Simulation summary

W8Ge2GaSi13 (space group Cm), middle dopant pair by r2SCAN meta-GGA => shortest distance between the two Ga atoms 4.201 Å
Ti2Cu2Al11Ga (space group P1), near configuration by r2SCAN meta-GGA => shortest distance between the two Ga atoms 2.871 Å
Pt2Au4GaSn5 (space group P1), large pair separation by r2SCAN meta-GGA => shortest distance between the two Ga atoms 5.446 Å
Hf4Zn5GaAl6 (space group Cm), far pair by r2SCAN meta-GGA => shortest distance between the two Ga atoms 4.918 Å
La3Pd3Ag3Al5Ga (space group P2), large pair separation by r2SCAN meta-GGA => shortest distance between the two Ga atoms 6.340 Å
Ir6Cu6Al11Ga (space group Cm), far pair by r2SCAN meta-GGA => shortest distance between the two Ga atoms 4.757 Å